Calculated properties

[PBEsol on rescaled r2SCAN geometries] Ta2N [P-31m], interstitial He, under 1 bar of He, if no compound forms (remark: not checked against measurements): log10 of the solubility in He atoms per host atom (100 °C) = -69.2, log10 of the solubility in He atoms per host atom (400 °C) = -41.1, log10 of the solubility in He atoms per host atom (800 °C) = -28.1
[PBEsol on rescaled r2SCAN geometries] palladium (Pd) [Fm-3m], He interstitial (He_i), at 1 bar He, assuming no compound formation (remark: not checked against measurements; run without spin, though r2SCAN would give the crystal moments): log10 of the solubility in He atoms per host atom (100 °C) = -58.1, log10 of the solubility in He atoms per host atom (400 °C) = -34.4, log10 of the solubility in He atoms per host atom (800 °C) = -23.3
[r²SCAN] ruthenium monosilicide (RuSi) [Pm-3m], He interstitial (He_i), at 1 bar He, assuming no compound formation (remark: not checked against measurements): log10 of the solubility in He atoms per host atom (100 °C) = -89.2, log10 of the solubility in He atoms per host atom (400 °C) = -52.1, log10 of the solubility in He atoms per host atom (800 °C) = -34.9